* Sn6SiO8 [P63mc]: HSE06 calculated minimum direct energy gap 2.58 eV, calculated electronic band gap E_g with SOC included 2.56 eV, calculated density 5.21 g/cc, energy above the lowest-energy combination of other phases 49 meV atom⁻¹